1. bcc Mo(321) with a flat, clean surface, primitive surface cell: r2SCAN + Boltzmann transport (remark: this method missed its lab check) drift-momentum loss fraction 1 − p on electron scattering (specular = 0) 0.602, surface-scattering contribution to the resistivity–thickness product per surface, thick-film limit, averaged over current directions 6.80 μΩ cm nm, (ρ − ρ_bulk)·d per surface of a thick film, current parallel to [11̄1̄] 4.38 μΩ cm nm, (ρ − ρ_bulk)·d per surface of a thick film, current parallel to [14̄5] 9.24 μΩ cm nm, degree of diffuse electron scattering 1 - p without relaxation (0 when purely specular) 0.596, excess resistivity × film thickness per surface, thick-film limit, assuming completely diffuse surface scattering 11.29 μΩ cm nm